With rev-vdW-DF2, we obtain for Mo substituting for one Al atom in the outermost atomic layer of Al-terminated Al3Ta(110) (remark: this method missed its lab check on pure metals) a formation energy of substitutional Mo on the Al site (referenced to the elemental solids) of 2.16 eV and an E_seg (vs. equivalent site 5.3 Å deep, negative when this site is preferred) of 0.54 eV.